orthorhombic ordered Ba<sub>0.25</sub>Sr<sub>0.5</sub>Ca<sub>0.25</sub> (Pmmm, no. 47) | r2SCAN | nearest neighbours (Sr–Ca): 4.08 Å | nearest neighbours (Ba–Sr): 4.27 Å
tetragonal titanium tin arsenide TiSnAs (P4/nmm, no. 129) | r2SCAN | nearest neighbours (Ti–As): 2.57 Å | nearest neighbours (Ti–Sn): 2.90 Å
LaAgAl4Ge2 (R-3m) | r2SCAN | nearest neighbours (Ag–Al): 2.58 Å | nearest neighbours (Al–Ge): 2.59 Å | nearest neighbours (La–Ge): 3.11 Å
monoclinic SmTlP<sub>2</sub>Se<sub>6</sub> (P2<sub>1</sub>, no. 4) | r2SCAN+rVV10 | nearest neighbours (P–Se): 2.13 Å | nearest neighbours (Sm–Se): 3.03 Å | nearest neighbours (Tl–Se): 3.23 Å
LaScPt2Cu (I-4m2) | r2SCAN | nearest neighbours (Pt–Cu): 2.68 Å | nearest neighbours (Sc–Pt): 2.68 Å | nearest neighbours (La–Pt): 3.15 Å
rhombohedral indium iridium selenide InIrSe<sub>3</sub> (R-3, no. 148) | r2SCAN | nearest neighbours (Ir–Se): 2.50 Å | nearest neighbours (In–Se): 2.67 Å
hexagonal intermetallic Sr<sub>2</sub>PtGa<sub>3</sub> (P-6m2, no. 187) | r2SCAN | nearest neighbours (Ga–Ga): 2.49 Å | nearest neighbours (Pt–Ga): 2.49 Å | nearest neighbours (Sr–Ga): 3.37 Å
monoclinic intermetallic Fe<sub>2</sub>Co (C2/m, no. 12) | r2SCAN | nearest neighbours (Fe–Co): 2.44 Å